Compound & Symmetry & System & Method & Result \\
\hline
Mg2ZnO3 & Immm & Cl substituting for O (site 1 of 2), 1 in 15 & DFT-PBEsol & a-axis lattice constant 3.058 Å; b-axis lattice constant 4.323 Å; unit-cell edge length c 9.190 Å; average distance from the impurity site to the 6 nearest atoms 2.400 Å; per-atom volume change ΔV/V$_{0}$ 6.881 % \\
SnHfSe$_{3}$Te & #156 & point defect Cl$_\text{Se}$ (site 1 of 3), dopant: Cl, 16.7% & PBE+D3(BJ) & a-axis lattice constant 3.832 Å; unit-cell edge length c 12.50 Å; average distance from the impurity site to the 3 nearest atoms 2.875 Å; per-atom volume change ΔV/V$_{0}$ 1.449 % \\